At the HSE06 hybrid DFT level, orthorhombic PbSi2Ge2O9 (No. 40) (remark: doubtful: it includes the strain energy of another functional's geometry) shows an energy of mixing from PbSi4O9 and PbGe4O9 in the P-6c2 structure of 23.13 meV/atom.